| crystal | symmetry | system | theory | electron effective mass [mₑ] |
|---|---|---|---|---|
| rhombohedral ordered AlP0.5Sb0.5 | R3m | under 8 GPa | r2SCAN | 0.32 |